Simulation summary

formula, case, functional, remark, "C 1s binding energy (referenced to the vacuum level of the adsorbate-free surface, calibrated to one measured line) [eV]"
a-SiO2 (4.1 OH/nm²), "C atom (in a molecule with no bond to the surface; bonded to 2 H and 2 C; one of 2 alike) of intact adsorbed (benzene)(1,3-cyclohexadiene)ruthenium, adsorbed at a surface density of 0.69 × 10¹⁴ per cm²", r2SCAN ΔSCF on r2SCAN+rVV10 geometries, "its lab check passed, but had no case like this; one small patch, and a learned potential made the glass; the surface is metastable, as it has a lower form", 289.74